{"compound": "C15 Laves phase BaPt2", "system": "geometry optimized at the r²SCAN level", "method": "PBEsol", "ballistic conductance per area (across the (001) plane) [×10¹⁵ S/m²]": 0.424, "ballistic conductance per area (across the (110) plane) [×10¹⁵ S/m²]": 0.427, "ballistic conductance per area (across the (111) plane) [×10¹⁵ S/m²]": 0.423}
{"compound": "L21 CuAuZn2", "system": "geometry optimized at the r²SCAN level", "method": "r²SCAN + SOC", "remark": "the lattice has imaginary phonons at 295 K in one or more functionals", "ballistic conductance per area (across the (001) plane) [×10¹⁵ S/m²]": 0.909, "ballistic conductance per area (across the (110) plane) [×10¹⁵ S/m²]": 0.897, "ballistic conductance per area (across the (111) plane) [×10¹⁵ S/m²]": 0.930}
{"compound": "WRh3", "space_group": "P63/mmc", "method": "PBEsol", "remark": "not checked against measurements", "ballistic conductance per area (across the (0001) plane) [×10¹⁵ S/m²]": 0.796, "ballistic conductance per area (across the (10-10) plane) [×10¹⁵ S/m²]": 0.657, "ballistic conductance per area (across the (11-20) plane) [×10¹⁵ S/m²]": 0.653, "ballistic conductance per area (across the (10-11) plane) [×10¹⁵ S/m²]": 0.811, "ballistic conductance per area (mean over all planes) [×10¹⁵ S/m²]": 0.755}
{"compound": "Li2AgIn", "space_group": "F-43m", "method": "r²SCAN + SOC", "remark": "not checked against measurements", "ballistic conductance per area (across the (001) plane) [×10¹⁵ S/m²]": 0.769, "ballistic conductance per area (across the (110) plane) [×10¹⁵ S/m²]": 0.749, "ballistic conductance per area (across the (111) plane) [×10¹⁵ S/m²]": 0.773, "ballistic conductance per area (mean over all planes) [×10¹⁵ S/m²]": 0.763}
{"compound": "Heusler Cu2HfAl", "space_group": "Fm-3m", "system": "geometry optimized at the r²SCAN level", "method": "PBEsol", "ballistic conductance per area (across the (001) plane) [×10¹⁵ S/m²]": 0.599, "ballistic conductance per area (across the (110) plane) [×10¹⁵ S/m²]": 0.637, "ballistic conductance per area (across the (111) plane) [×10¹⁵ S/m²]": 0.677}
{"compound": "rock-salt scandium phosphide", "space_group": "Fm-3m", "system": "geometry optimized at the r²SCAN level", "method": "LAK", "ballistic conductance per area (across the (001) plane) [×10¹⁵ S/m²]": 0.122, "ballistic conductance per area (across the (110) plane) [×10¹⁵ S/m²]": 0.125, "ballistic conductance per area (across the (111) plane) [×10¹⁵ S/m²]": 0.127}
{"compound": "CaF2-type platinum dialuminide", "method": "PBEsol", "remark": "not checked against measurements", "ballistic conductance per area (across the (001) plane) [×10¹⁵ S/m²]": 0.930, "ballistic conductance per area (across the (110) plane) [×10¹⁵ S/m²]": 0.900, "ballistic conductance per area (across the (111) plane) [×10¹⁵ S/m²]": 0.932, "ballistic conductance per area (mean over all planes) [×10¹⁵ S/m²]": 0.920}
{"compound": "Y3NiAl3Ge2", "space_group": "P-62m", "system": "r2SCAN structure", "method": "r²SCAN + SOC", "ballistic conductance per area (across the (0001) plane) [×10¹⁵ S/m²]": 0.249, "ballistic conductance per area (across the (10-10) plane) [×10¹⁵ S/m²]": 0.357, "ballistic conductance per area (across the (11-20) plane) [×10¹⁵ S/m²]": 0.358, "ballistic conductance per area (across the (10-11) plane) [×10¹⁵ S/m²]": 0.313}
{"compound": "Zr3AlN", "space_group": "Cmcm", "system": "r2SCAN structure, axes a < c < b", "method": "PBEsol", "ballistic conductance per area (across the (111) plane) [×10¹⁵ S/m²]": 0.655}
{"compound": "hexagonal zirconium ruthenium phosphide", "system": "geometry optimized at the r²SCAN level", "method": "r²SCAN + SOC", "ballistic conductance per area (across the (0001) plane) [×10¹⁵ S/m²]": 0.709, "ballistic conductance per area (across the (10-10) plane) [×10¹⁵ S/m²]": 0.271, "ballistic conductance per area (across the (11-20) plane) [×10¹⁵ S/m²]": 0.269, "ballistic conductance per area (across the (10-11) plane) [×10¹⁵ S/m²]": 0.622}
{"compound": "RuSb", "space_group": "Pnma", "method": "RPBE", "remark": "not checked against measurements", "ballistic conductance per area (across the (111) plane) [×10¹⁵ S/m²]": 0.664, "ballistic conductance per area (mean over all planes) [×10¹⁵ S/m²]": 0.609}
{"compound": "LaTiGe3", "space_group": "P63/mmc", "system": "r2SCAN structure", "method": "HSE06", "ballistic conductance per area (across the (0001) plane) [×10¹⁵ S/m²]": 0.257, "ballistic conductance per area (across the (10-10) plane) [×10¹⁵ S/m²]": 0.242, "ballistic conductance per area (across the (11-20) plane) [×10¹⁵ S/m²]": 0.243, "ballistic conductance per area (across the (10-11) plane) [×10¹⁵ S/m²]": 0.239}
{"compound": "6H-CaAlSi", "space_group": "P63/mmc", "system": "geometry optimized at the r²SCAN level", "method": "LAK", "ballistic conductance per area (across the (0001) plane) [×10¹⁵ S/m²]": 0.151, "ballistic conductance per area (across the (10-10) plane) [×10¹⁵ S/m²]": 0.366, "ballistic conductance per area (across the (11-20) plane) [×10¹⁵ S/m²]": 0.364, "ballistic conductance per area (across the (10-11) plane) [×10¹⁵ S/m²]": 0.363}
{"compound": "rock-salt tin arsenide", "system": "geometry optimized at the r²SCAN level", "method": "r²SCAN + SOC", "ballistic conductance per area (across the (001) plane) [×10¹⁵ S/m²]": 0.689, "ballistic conductance per area (across the (110) plane) [×10¹⁵ S/m²]": 0.791, "ballistic conductance per area (across the (111) plane) [×10¹⁵ S/m²]": 0.838}
{"compound": "MgAlSi", "space_group": "Pnma", "method": "r2SCAN", "remark": "not checked against measurements", "ballistic conductance per area (across the (001) plane) [×10¹⁵ S/m²]": 0.567, "ballistic conductance per area (across the (100) plane) [×10¹⁵ S/m²]": 0.276, "ballistic conductance per area (across the (010) plane) [×10¹⁵ S/m²]": 0.658, "ballistic conductance per area (across the (110) plane) [×10¹⁵ S/m²]": 0.580, "ballistic conductance per area (across the (101) plane) [×10¹⁵ S/m²]": 0.410, "ballistic conductance per area (across the (011) plane) [×10¹⁵ S/m²]": 0.622}
{"compound": "Nb5Pd4As4", "space_group": "I4/m", "system": "geometry optimized at the r²SCAN level", "method": "LAK", "ballistic conductance per area (across the (001) plane) [×10¹⁵ S/m²]": 0.324, "ballistic conductance per area (across the (100) plane) [×10¹⁵ S/m²]": 0.274, "ballistic conductance per area (across the (110) plane) [×10¹⁵ S/m²]": 0.273, "ballistic conductance per area (across the (101) plane) [×10¹⁵ S/m²]": 0.321, "ballistic conductance per area (across the (111) plane) [×10¹⁵ S/m²]": 0.316}